DFT results

With MACE-MPA-0 (machine-learned potential), we obtain for neutral Cu on the Zn site in Hf3Cu2Zn3 (No. 189) (24-atom supercell, elemental reference states) (remark: doubtful: it relaxed to a cell whose proportions differ from the given one's by over 8%) a defect formation enthalpy ΔH_f of 0.23 eV.